{"formula": "Ag₂CaGeF₈(010) surface", "sg": "Cmmm", "case": "11.4 Å thick film", "xc": "PBEsol", "surface formation energy [J/m2]": 0.1}
{"formula": "AlGaSiO5", "sg": "Cmc21", "xc": "MACE-MPA-0 (machine-learned potential)", "arithmetic mean of the Voigt and Reuss shear moduli [GPa]": 91.01, "Young's modulus E in the Hill approximation [GPa]": 238.4, "ω_max(Γ) of the simulation cell [cm-1]": 919.5, "Al₂SiO₅–Ga₂SiO₅ mixing energy (Cmcm endmembers as reference) [meV/atom]": 2.052, "Hill-averaged Poisson ratio": 0.309, "polycrystalline longitudinal elastic wave velocity v_l [km s⁻¹]": 8.756}
{"formula": "Ba2NCl", "sg": "R-3m", "case": "O substituting for Cl, 14.3% O", "xc": "r2SCAN", "total spin moment m_s of the cell [μB]": 1, "highest spin moment of any atom [μB]": 0.189}
{"formula": "Al₇Ni", "sg": "Fm3̄m", "case": "neutral Al-site vacancy (next to 12 Al), calculated in a cell of 64 atoms", "xc": "PBEsol", "remark": "doubtful", "electronic DOS in a window of about ±0.4 eV centered on the Fermi energy [states/eV per atom]": 0.459}
{"formula": "Ni₂Sr₂S₅O", "sg": "Amm2", "xc": "PBEsol", "remark": "doubtful: the cell and its end members may not have kept one structure", "SrNiO₃–SrNiS₃ mixing energy (P63/mmc endmembers as reference) [meV/atom]": 33.28}
{"formula": "IrCs₂OCl₅", "sg": "Cmcm", "case": "O-site Se, 1 out of 4", "xc": "LDA", "total spin moment m_s of the cell [μB]": 6, "highest spin moment of any atom [μB]": 0.906}
{"formula": "Ti2PtSi2", "sg": "P4/mbm", "xc": "r²SCAN+SOC", "remark": "doubtful: it includes the strain energy of another functional's geometry", "enthalpy of formation [eV atom⁻¹]": -0.9}
{"formula": "SnAuCu₄", "sg": "C2", "xc": "LDA", "electronic DOS in a window of about ±0.4 eV centered on the Fermi energy [states/eV per atom]": 0.272}
{"formula": "Nb3Se2", "sg": "I4/mmm", "case": "sheet, 1 layer", "xc": "r2SCAN", "computed energy band gap [eV]": 0.0}
{"formula": "Y₂Ge₂Bi", "sg": "P4/mbm", "xc": "HSE06", "electronic DOS in a window of about ±0.4 eV centered on the Fermi energy [states/eV per atom]": 0.441}
{"formula": "BaIr2Sn2", "sg": "Fddd", "case": "(010) surface, 11.5 Å film", "xc": "MS0", "remark": "doubtful: it includes the strain energy of another functional's geometry", "surface formation energy [J/m2]": 1.1}
{"formula": "WNbS₄", "sg": "Cm", "case": "Nb-site vanadium (site 1 of 2), 1 out of 6", "xc": "HSE06+D3(BJ)", "remark": "doubtful: the cells may be in different spin or electronic states, so their differences needn't come from the stated change", "energy of substitution [eV]": -0.1}